DFT results

LaRh3B [Pm-3m] / DFT-LDA / modulus of rigidity (G) 74 GPa / E-modulus 197 GPa
wurtzite LiF(11-20) slab [P6_3mc, #186] / r2SCAN meta-GGA / surface energy 0.60 J/m^2; vs experiment: LiF (Fm-3m): surface energy = 0.34 J/m² (experimental)
Ca3Zr2O7 [Cmcm, #63] / HSE06 hybrid DFT / calculated electronic band gap 5.05 eV
NaY2S3 [P63/mmc] / r2SCAN meta-GGA / magnetic moment 0.07 μB/atom
Sm3Bi7 [Immm], (001) surface / r2SCAN+rVV10 / surface energy 0.71 J/m^2
TlYTe4 [I4/mcm, #140] / r2SCAN+rVV10 / K_0 37 GPa
ZnScSe [P4/nmm, #129] / r2SCAN, for the best-conducting or the mean polarisation / ħω_p of the lowest plasmon (most conductive polarisation or polarisation average) 2.07 eV
SbAs [P2_13, #198], carriers: electrons / a thermal average over PBEsol's bands (fitted to HSE06's, with spin-orbit coupling) / n-type conductivity effective mass from HSE06 bands 0.252 mₑ
NaMn2Te3 [P-3m1], double counting: following, bands: r2scan, kelvin: 600, wavelength: 5000 / r2SCAN+DMFT at 600 K with no U on the anions, paramagnetic, from the conductivity under 0.5 eV / effective plasma frequency ω_p from the DMFT optical spectral weight below 0.5 eV 2.38 eV
GeTe [Cmc2_1, #36] / HSE06, on the structure from r2SCAN+D4 / optical dielectric constant ε_∞ calculated with HSE06 16.48; vs experiment: GeTe (R3m): electronic permittivity = 36 (295 K)
RaPo(11-28) slab [P6_3/mmc, #194] / r2SCAN meta-GGA / surface energy 0.38 J/m^2
Hf2BeGeTe [P-6m2, #187] / r2SCAN+rVV10 / α_V/3 at 300 K (r2SCAN, full QHA) 8.7 ppm/K / percentage of the positive CTE contribution offset by negative-Grüneisen modes at 300 K (r2SCAN) 0.00 % / min. directional CLTE (r2SCAN, 300 K) 7.3 ppm/K / highest linear thermal expansivity over all directions at 300 K from r2SCAN 10.6 ppm/K